According to HSE, a (010) slab of tungsten diarsenide (Cmc2_1, No. 36) (11.7 Å film) (remark: doubtful: it includes the strain energy of another functional's geometry) has a surface energy of 1.22 J m⁻².
At the HSE level, the (110) surface of NiBi2 (Pa-3) (9.2 Å film) (remark: doubtful: it includes the strain energy of another functional's geometry) shows a surface energy of 0.53 J m⁻².
According to HSE03, a (11-20) slab of AlPrH6 (R-3m, No. 166) (12.6 Å film) (remark: doubtful: it includes the strain energy of another functional's geometry) has a surface energy of 0.42 J m⁻².
According to vdW-DF3-opt1, a (001) slab of Y3Ge2Si2 (C2/m, No. 12) (20.0 Å film) (remark: doubtful: it includes the strain energy of another functional's geometry) has a surface energy of 1.22 J m⁻².
According to DFT-LDA, the (001) surface of Ba8CuGa2 (C2/m) (15.0 Å film) (remark: doubtful: it includes the strain energy of another functional's geometry) has a surface energy of 0.84 J m⁻².
At the r²SCAN level, a (11-20) slab of Pb5STe4 (R-3m, No. 166) (4.5 Å film) shows a surface energy of 0.21 J m⁻².
According to GGA-PBEsol, the (110) surface of Tl2RuCl2Br4 (C2/m) (17.0 Å film) has a surface energy of 0.07 J m⁻².
At the MS1 level, a (010) slab of Cd2STe (Pmc2_1, No. 26) (15.0 Å film) (remark: doubtful: it includes the strain energy of another functional's geometry) shows a surface energy of 0.23 J m⁻².
According to r²SCAN, a (110) slab of TiScO (P4/nmm, No. 129) (4.4 Å film) has a surface energy of 1.41 J m⁻².
According to DFT-LDA, a (101) slab of silver tetraiodocadmate (I-42m, No. 121) (11.3 Å film) (remark: doubtful: it includes the strain energy of another functional's geometry) has a surface energy of 0.16 J m⁻².
At the PBEsol+D3(BJ) level, a (010) slab of CuGe2As3 (Cc, No. 9) (5.9 Å film) (remark: doubtful: it includes the strain energy of another functional's geometry) shows a surface energy of 1.10 J m⁻².
According to r²SCAN, a (110) slab of ZnPt5Ti4 (P4/mmm, No. 123) (7.9 Å film) has a surface energy of 2.15 J m⁻².
According to MEAM (force field), a (10-10) slab of Co7Ti5 (P-3m1, No. 164) (12.4 Å film) has a surface energy of 2.72 J m⁻².
According to r²SCAN, the (100) surface of RuB (Immm) (4.3 Å film) has a surface energy of 2.73 J m⁻².
According to r2SCAN+SOC, a (100) slab of TiHf2N3 (P2_1/m, No. 11) (16.2 Å film) (remark: doubtful: it includes the strain energy of another functional's geometry) has a surface energy of 2.62 J m⁻².
According to WC, the (100) surface of Sr2Pd2Ag (P4/mbm) (14.8 Å film) (remark: doubtful: it includes the strain energy of another functional's geometry) has a surface energy of 0.97 J m⁻².
At the HSE level, a (100) slab of In2Nb5 (C2/m, No. 12) (14.9 Å film) (remark: doubtful: it includes the strain energy of another functional's geometry) shows a surface energy of 2.09 J m⁻².
According to GGA-PBEsol, a (11-20) slab of Al3GaInSb5 (R3m, No. 160) (8.8 Å film) has a surface energy of 0.54 J m⁻².
According to r²SCAN, a (010) slab of IrCuS2 (P2_1/m, No. 11) (12.5 Å film) (remark: doubtful: it includes the strain energy of another functional's geometry) has a surface energy of 1.03 J m⁻².
At the GGA-PBEsol level, a (101) slab of FeCo2 (I4/mcm, No. 140) (6.8 Å film) shows a surface energy of 2.32 J m⁻².
According to HSE, a (11-20) slab of CoAgK2H6 (P-3m1, No. 164) (8.4 Å film) has a surface energy of 0.32 J m⁻².
At the DFT-LDA level, a (001) slab of CuNi2Ti (Pmmn, No. 59) (4.4 Å film) (remark: doubtful: it includes the strain energy of another functional's geometry) shows a surface energy of 2.42 J m⁻².
At the PET-OMAD-S (machine-learned potential) level, the (11-20) surface of Sr2PtNiO6 (R-3) (8.3 Å film) shows a surface energy of 1.00 J m⁻².
At the r²SCAN level, a (110) slab of Hf5Se4 (I4/m, No. 87) (14.6 Å film) shows a surface energy of 0.65 J m⁻².